DFT results

DFT (r2SCAN) run on beta-Si3N4 (space group P6_3/m), Si antisite on the N site, N site surrounded by 3 Si atoms averaging 1.73 Å away, m_tot(q = +2) = 1 μB, m_tot(q = +1) = 0 μB (remark: one charge would lose its carrier to a band; such values missed their lab check) finished: effective phonon energy (charge +2, along the +2/+1 configuration coordinate) = 54 meV, relaxation energy (charge +1, from the geometry of charge +2) = 0.76 eV, Huang Rhys factor (charge +1, from the geometry of charge +2) = 10, effective phonon energy (charge +1, along the +2/+1 configuration coordinate) = 65 meV, emission width at 0 K (electron capture at charge +2) = 0.61 eV